| crystal | symmetry | system | theory | calculated bandgap [eV] |
|---|---|---|---|---|
| LaIrSn3 | I4mm | (100) surface, 9.5 Å film | DFT-HSE06 | 0.00 |
| In₈Al(100) surface | I4/mmm | film thickness 5.1 Å | HISS | 0.00 |